The point defect V$_{Sb}^{0}$ (site 2 of 5) in rhombohedral GaIn$_4$Sb$_5$ (space group R3m) (supercell of 30 atoms) was studied in DFT (r2SCAN), where its density of states within about 0.4 eV of the Fermi level equals 0.190 states/eV per atom.

Within DFT (PBE), the point defect Au$_{Pt}^{0}$ (next to 12 Pt) in cubic AuPt$_7$ (space group Fm$\bar{3}$m) (supercell of 32 atoms) is found to have a density of states within about 0.4 eV of the Fermi level of 1.221 states/eV per atom.

cubic InS (indium monosulfide) (space group Fm$\bar{3}$m) was studied in DFT (PBEsol), where its density of states within about 0.4 eV of the Fermi level equals 0.445 states/eV per atom.

Within DFT (PBE), the point defect Ta$_{Ti}$ in rhombohedral NbTiC$_2$ (space group R$\bar{3}$m) (substitution level 1/7) is found to have a density of states within about 0.4 eV of the Fermi level of 0.325 states/eV per atom.

Within DFT (PBE), rutile iridium oxide (biaxially strained by +0.75% in the (001) plane) is found to have a density of states within about 0.4 eV of the Fermi level of 0.478 states/eV per atom.

Within PW91, the point defect Co$_{Ir}$ in orthorhombic AgIrSi$_2$ (space group Pmn2$_1$) (x_Co = 25%) is found to have a density of states within about 0.4 eV of the Fermi level of 0.370 states/eV per atom.

The point defect Al$_{Sn}$ in trigonal SnZrTe$_4$ (space group P$\bar{3}$m1) (substitution level 1/4) was studied in r2SCAN+D3(BJ), where its density of states within about 0.4 eV of the Fermi level equals 0.336 states/eV per atom.

A15 niobium-germanium was studied in WC (remark: doubtful), where its density of states within about 0.4 eV of the Fermi level equals 1.034 states/eV per atom.

Within DFT (PBEsol), orthorhombic MoTa$_2$CN$_2$ (space group Amm2) is found to have a density of states within about 0.4 eV of the Fermi level of 0.192 states/eV per atom.

Within DFT (PBE), the point defect As$_{Si}$ in orthorhombic AlNaSi (space group Cmme) (-1% biaxial strain in the (110) plane, 1/8 doping) is found to have a density of states within about 0.4 eV of the Fermi level of 0.152 states/eV per atom.

Within DFT (PBEsol), the point defect Ga$_{Si}$ (next to 2 Ge, 1 Ir and 5 Ni) in monoclinic Ni$_3$IrGeSi$_3$ (space group Pm) (substitution level 1/12) is found to have a density of states within about 0.4 eV of the Fermi level of 0.290 states/eV per atom.

Within DFT (LDA), the point defect V$_{Cr}^{0}$ in tetragonal CrN (chromium nitride) (space group I4/mmm) (supercell of 32 atoms) is found to have a density of states within about 0.4 eV of the Fermi level of 0.846 states/eV per atom, a spin polarisation near the Fermi level of 6.07 %, a net spin moment of the cell of 1.242 μB and a largest spin moment on one atom of 1.446 μB.